Calculated properties

formula  space group  case  method  remark  result
a single In adatom on bare MgO(100)  -  -  r2SCAN+rVV10  this method missed its lab check on metal adatoms  energy of adsorption from the free atom (negative for stable adsorption) -0.890 eV
the reaction Cu(dmap)* + H* → Cu* + Hdmap* on Al/Cu-terminated η2-CuAl(001) (axes b < c < a)  -  Hdmap: 1-dimethylamino-2-propanol, dmap: 1-dimethylamino-2-propoxide  rev-vdW-DF2  the saddle is only one stage's, and another may be higher; DFT didn't follow the whole path  Cu-N bond length in the transition state (breaking bond) 2.48 angstrom; transition-state O–H distance for the bond being formed 0.99 angstrom; TS imaginary mode frequency with a frozen slab (absolute value) 10 cm-1; Bader charge on the adsorbate in the transition state (net) -0.54 e; ΔZPE‡ (forward) 0.08 eV
bare Pd(111) surface  -  intact adsorbed EtSH, adsorbate coverage of 0.95 per nm²  r2SCAN on r2SCAN+rVV10 geometries  -  work function after adsorption 4.19 eV
SiO₂(101) (α-cristobalite, 4.9 single silanols/nm²)  -  reaction O-AlMe2* + H2O2 → O-AlMe(OOH)* + CH4 (co-reactant's ligand exchange; following O-H* + AlMe3 → O-AlMe2* + CH4; the grafted Al is bonded to one O and one OH of the surface), in-plane supercell area of 1.63 nm²  HSE06-D3(BJ)//r2SCAN+rVV10  -  theoretical E_gap (thin slab, incl. surface states, before reaction) 5.93 eV; slab HOMO energy vs. vacuum before reaction -7.30 eV; vacuum-aligned lowest empty level of the slab before the surface reaction -1.37 eV; theoretical thin-slab band gap with surface states for the activated complex 6.57 eV; theoretical E_gap (thin slab, incl. surface states, after reaction, any gas product removed) 6.44 eV; highest occupied level of the slab relative to the vacuum level after the reaction and removal of any gaseous product -8.41 eV
iridium interstitial in amorphous CaMgSi₂O₆  -  total charge +1, sample mean over the set of cells  r2SCAN meta-GGA  a learned potential made the glass  QTAIM charge of Ir at the start of migration 0.40 e; total spin moment at the initial state (IS) of the hop 0.0 μB; nearest-neighbour distance of Ir in the initial state of migration 2.08 angstrom; network deformation energy of the glass in the initial configuration of the diffusion hop 2.28 eV
NbB2  P6/mmm  Zr migration by the vacancy mechanism, on Nb's site, paired with a vacancy of Nb  r2SCAN meta-GGA  this method missed its lab check; the ideal crystal is unstable in this method  E_a for diffusion at constant c_v 6.08 eV
amorphous multicomponent oxide with In, Ga and Zn cations in a mole ratio of 3:1:1  -  In atom (bonded to 6 O; 3.76 Å from the defect) (the higher in coupling of 2 such) at an O vacancy holding two H (charge 0; as two H on metals; the missing O was bonded to 4 In; nearest metals In at 2.1 Å, In at 2.2 Å, In at 2.4 Å, In at 2.6 Å and In at 3.8 Å)  HSE06 on r2SCAN geometries  such values missed their lab check, which had only other elements; a learned potential made the glass; the structure isn't a minimum in HSE06  ¹¹⁵In NMR quadrupolar coupling parameter C_Q 232 MHz
normal Hf-O bond at the orthorhombic HfO₂(100)/amorphous SiO₂ interface  -  0.6 Å into the orthorhombic HfO2 from interface 1, total charge 0, reaction: Hf-O + H2 → Hf-H + H-O  r2SCAN + transition-state theory with a kT/h prefactor  one path at one site in one model; not checked against measurements  log10(k_forward [s⁻¹]), ZPE included, at 125 °C -9.3; log10(k_forward [s⁻¹]), ZPE included, at 400 °C 0.0; log10(k_rev/s⁻¹) with zero-point energy correction at 125 °C 3.6; log10(k_rev/s⁻¹) with zero-point energy correction at 400 °C 7.7